Simulation summary

At the transition-state theory on optB88-vdW//r²SCAN+rVV10 level, the reaction O-H* + Si2Cl6 → O-SiCl3* + SiHCl3 on amorphous SiO2 surface with an OH density of 4.1 nm⁻² (surface cell area 1.45 nm², p = 10 Pa) (remark: r2SCAN+rVV10 missed its lab check on sticking probabilities; a lower path may exist; one patch of a glass that a learned potential made; the slab has a lower form; with estimated vibrations) shows a log10 of the net turnover frequency in s⁻¹ at 150 °C, neglecting competing reactions of -11.0, a log10 of the net turnover frequency in s⁻¹ at 250 °C, neglecting competing reactions of -9.2, a log10 of the net turnover frequency in s⁻¹ at 350 °C, neglecting competing reactions of -8.0 and a log10 of the net turnover frequency in s⁻¹ at 450 °C, neglecting competing reactions of -7.1.
According to transition-state theory on rev-vdW-DF2//r²SCAN+rVV10, the reaction C3H7Cl2Si* + H2O → C3H8Cl2OSi + H* at a full inhibitor layer of trichloro(propyl)silane (bound by Si(nPr)Cl3 + H* → SiC3H7Cl2* + HCl; 2.6 per nm²) on non-crystalline Si3N4 with 4.3 surface NH2 and 4.3 surface NH per square nanometer (surface cell area 1.16 nm², p = 10 Pa) (remark: r2SCAN+rVV10 missed its lab check on layers' densities and losses; a higher saddle may lie on the way; its edge-sharing tetrahedra may be unusually reactive; one patch of a glass that a learned potential made; the loss may only thin the layer; the slab has a lower form) has a log10 of the net turnover frequency in s⁻¹ at 150 °C, neglecting competing reactions of -8.6, a log10 of the net turnover frequency in s⁻¹ at 250 °C, neglecting competing reactions of -6.9, a log10 of the net turnover frequency in s⁻¹ at 350 °C, neglecting competing reactions of -5.6 and a log10 of the net turnover frequency in s⁻¹ at 450 °C, neglecting competing reactions of -4.7.